Computed values

Calculations on Cd1 Ga4 P4 S1 (#160) with the Bethe-Salpeter equation for an X-ray absorption spectrum (on r²SCAN's bands) yield a S K-edge XANES first-peak cross section (BSE) of 0.30 Mb.

Calculations on Al2 S8 Zn5 (#119) with the Bethe-Salpeter equation for an X-ray absorption spectrum (on r²SCAN's bands) (remark: at one of S's 2 sites) yield a S K-edge XANES first-peak cross section (BSE) of 0.34 Mb.